{"formula": "B1 In1 Ni2 Ru1", "sg": "P4/mmm, #123", "xc": "DFT (r2SCAN)", "In 5p electron count per atom (filled states)": 2.1, "occupied In 5p band centre relative to EF [eV]": -3.59, "B 2p electron count per atom (filled states)": 2.6, "occupied B 2p band centre relative to EF [eV]": -4.59}
{"formula": "Zn3In", "sg": "Cmcm", "xc": "DFT (r2SCAN)", "Zn 3d electron count per atom (filled states)": 10, "occupied Zn 3d band centre relative to EF [eV]": -7.90, "In 5s electron count per atom (filled states)": 1.6, "occupied In 5s band centre relative to EF [eV]": -5.29, "In 5p electron count per atom (filled states)": 2.7, "occupied In 5p band centre relative to EF [eV]": -3.71}
{"formula": "Mo1 Nb1 S8 W2", "sg": "Pmm2, #25", "xc": "r2SCAN+rVV10", "Nb 4d electron count per atom (filled states)": 4.1, "W 5d electron count per atom (filled states)": 4.9, "Mo 4d electron count per atom (filled states)": 5.1, "occupied Mo 4d band centre relative to EF [eV]": -3.38, "S 3p electron count per atom (filled states)": 4.3, "occupied S 3p band centre relative to EF [eV]": -3.50}
{"formula": "Cu1 Zn2 Zr1", "sg": "Cmcm, #63", "xc": "DFT (r2SCAN)", "Zr 4d electron count per atom (filled states)": 3.5, "occupied Zr 4d band centre relative to EF [eV]": -1.85, "Cu 3d electron count per atom (filled states)": 9.7, "occupied Cu 3d band centre relative to EF [eV]": -3.36, "Zn 3d electron count per atom (filled states)": 9.9, "occupied Zn 3d band centre relative to EF [eV]": -7.30}
{"formula": "ThCr2Si2-type NpCo2Si2", "xc": "DFT (r2SCAN)", "Si 3p electron count per atom (filled states)": 2.8, "occupied Si 3p band centre relative to EF [eV]": -3.50}
{"formula": "Cl9 In2 Ta3", "sg": "C2/m, #12", "xc": "r2SCAN+rVV10", "In 5s electron count per atom (filled states)": 1.9, "occupied In 5s band centre relative to the VBM [eV]": -3.37, "In 5p electron count per atom (filled states)": 0.7, "Ta 5d electron count per atom (filled states)": 3.5, "occupied Ta 5d band centre relative to the VBM [eV]": -3.35, "Cl 3p electron count per atom (filled states)": 5.3}
{"formula": "Ge1 Zn1 Zr1", "sg": "P4/nmm, #129", "xc": "DFT (r2SCAN)", "Zr 4d electron count per atom (filled states)": 3.4, "occupied Zr 4d band centre relative to EF [eV]": -2.44, "Zn 3d electron count per atom (filled states)": 9.9, "occupied Zn 3d band centre relative to EF [eV]": -8.26, "Ge 4s electron count per atom (filled states)": 1.4, "occupied Ge 4s band centre relative to EF [eV]": -9.74}
{"formula": "Bi1 O2 Zr2", "sg": "I4/mmm, #139", "xc": "DFT (r2SCAN)", "Bi 6s electron count per atom (filled states)": 1.7, "occupied Bi 6s band centre relative to EF [eV]": -11.67, "Bi 6p electron count per atom (filled states)": 3.8, "occupied Bi 6p band centre relative to EF [eV]": -3.00, "Zr 4d electron count per atom (filled states)": 2.3, "occupied Zr 4d band centre relative to EF [eV]": -4.35}
{"formula": "Al1 Fe1 S7 Tb3", "sg": "P63, #173", "xc": "DFT (r2SCAN)", "Tb 5d electron count per atom (filled states)": 1.8, "Fe 3d electron count per atom (filled states)": 6.4, "occupied Fe 3d band centre relative to the VBM [eV]": -3.24, "Al 3p electron count per atom (filled states)": 1.6, "S 3p electron count per atom (filled states)": 4.8, "occupied S 3p band centre relative to the VBM [eV]": -3.31}
{"formula": "Mn1 Ni1 Se3 Sn1", "sg": "P21/m, #11", "xc": "r2SCAN+rVV10", "Sn 5p electron count per atom (filled states)": 1.9, "Se 4p electron count per atom (filled states)": 4.7, "occupied Se 4p band centre relative to EF [eV]": -3.44}
{"formula": "Au4 Ga1 Sb2 Sn1", "sg": "I4/mmm, #139", "xc": "DFT (r2SCAN)", "Sn 5s electron count per atom (filled states)": 1.7, "occupied Sn 5s band centre relative to EF [eV]": -7.04, "Sn 5p electron count per atom (filled states)": 2.5, "occupied Sn 5p band centre relative to EF [eV]": -3.34, "Sb 5s electron count per atom (filled states)": 1.8, "occupied Sb 5s band centre relative to EF [eV]": -9.33}
{"formula": "V2Pt9Al", "sg": "P4/mmm", "xc": "DFT (r2SCAN)", "V 3d electron count per atom (filled states)": 3.7, "occupied V 3d band centre relative to EF [eV]": -2.44, "Pt 5d electron count per atom (filled states)": 8.9, "occupied Pt 5d band centre relative to EF [eV]": -3.88, "Al 3p electron count per atom (filled states)": 2.1, "occupied Al 3p band centre relative to EF [eV]": -5.15}
{"formula": "Ag2 Hg1 S3 Se1 Si1", "sg": "Cm, #8", "xc": "DFT (r2SCAN)", "Ag 4d electron count per atom (filled states)": 9.8, "occupied Ag 4d band centre relative to the VBM [eV]": -3.22, "Hg 5d electron count per atom (filled states)": 10, "occupied Hg 5d band centre relative to the VBM [eV]": -6.86, "Si 3p electron count per atom (filled states)": 2.2, "Se 4p electron count per atom (filled states)": 4.7}
{"formula": "Pd6 Sb2 Zn1", "sg": "P-62m, #189", "xc": "DFT (r2SCAN)", "Sb 5p electron count per atom (filled states)": 3.2, "occupied Sb 5p band centre relative to EF [eV]": -4.36}
{"formula": "Ag3 Ba4 Te1", "sg": "Pm, #6", "xc": "DFT (r2SCAN)", "Ba 5p electron count per atom (filled states)": 6.0, "occupied Ba 5p band centre relative to EF [eV]": -14.59, "Ag 4d electron count per atom (filled states)": 9.9, "occupied Ag 4d band centre relative to EF [eV]": -4.95, "Te 5s electron count per atom (filled states)": 1.9, "occupied Te 5s band centre relative to EF [eV]": -11.62}
{"formula": "Cl6 O1 Yb4", "sg": "P63mc, #186", "xc": "DFT (r2SCAN)", "Cl 3p electron count per atom (filled states)": 5.4, "occupied Cl 3p band centre relative to the VBM [eV]": -6.60}
{"formula": "Cs2 Pu1 S6 Y2", "sg": "C2/m, #12", "xc": "r2SCAN+rVV10", "S 3p electron count per atom (filled states)": 4.8, "occupied S 3p band centre relative to the VBM [eV]": -1.73}
{"formula": "TlBi3O4Cl2", "sg": "Amm2", "xc": "r2SCAN+rVV10", "Bi 6p electron count per atom (filled states)": 1.4, "occupied Bi 6p band centre relative to the VBM [eV]": -3.87, "O 2p electron count per atom (filled states)": 4.9, "occupied O 2p band centre relative to the VBM [eV]": -3.05, "Cl 3p electron count per atom (filled states)": 5.6, "occupied Cl 3p band centre relative to the VBM [eV]": -2.33}
{"formula": "Br6 Cs1 Ge1 Y1", "sg": "P312, #149", "xc": "r2SCAN+rVV10", "Cs 5p electron count per atom (filled states)": 6.0, "occupied Cs 5p band centre relative to the VBM [eV]": -7.12, "Y 4d electron count per atom (filled states)": 1.7, "Ge 4s electron count per atom (filled states)": 2.0, "occupied Ge 4s band centre relative to the VBM [eV]": -5.69, "Ge 4p electron count per atom (filled states)": 1.6}
{"formula": "Co15 Ga2 Nd2", "sg": "R-3m, #166", "xc": "DFT (r2SCAN)", "Ga 4p electron count per atom (filled states)": 2.6, "occupied Ga 4p band centre relative to EF [eV]": -4.39}
{"formula": "Lu1 Mn6 Sn6", "sg": "P6/mmm, #191", "xc": "DFT (r2SCAN)", "Sn 5s electron count per atom (filled states)": 1.5, "occupied Sn 5s band centre relative to EF [eV]": -7.72, "Sn 5p electron count per atom (filled states)": 3.0, "occupied Sn 5p band centre relative to EF [eV]": -3.31}
{"formula": "ScTi2", "sg": "Pmmn", "xc": "DFT (r2SCAN)", "Sc 3d electron count per atom (filled states)": 2.0, "occupied Sc 3d band centre relative to EF [eV]": -1.15, "Ti 3d electron count per atom (filled states)": 2.9, "occupied Ti 3d band centre relative to EF [eV]": -1.02}
{"formula": "Mn2 Rh1", "sg": "Cmcm, #63", "xc": "DFT (r2SCAN)", "Mn 3d electron count per atom (filled states)": 5.5, "occupied Mn 3d band centre relative to EF [eV]": -3.24, "Rh 4d electron count per atom (filled states)": 8.5, "occupied Rh 4d band centre relative to EF [eV]": -2.67}
{"formula": "Bi4 Ca2 O18 Ti5", "sg": "Aea2, #41", "xc": "DFT (r2SCAN)", "O 2p electron count per atom (filled states)": 5.0, "occupied O 2p band centre relative to the VBM [eV]": -2.38}